Simulation summary

ordered InP0.4As0.4Sb0.2 in No. 119; GFN1-xTB (tight binding) (remark: without LO-TO splitting); maximum zone-center phonon frequency (no LO-TO splitting) 334 1/cm
HfZrB4 in Pmmm, 1 + 1 superlattice; BEEF-vdW; enthalpy of formation -1.0 eV atom⁻¹
ordered InP0.75Sb0.25 in No. 25; CAM-B3LYP; computed min. direct gap 3.160 eV
K2CdSnO4 in No. 82; MACE-MPA-0 (machine-learned potential) (remark: doubtful: it relaxed to a cell whose proportions differ from the given one's by over 8%); K_0 40 GPa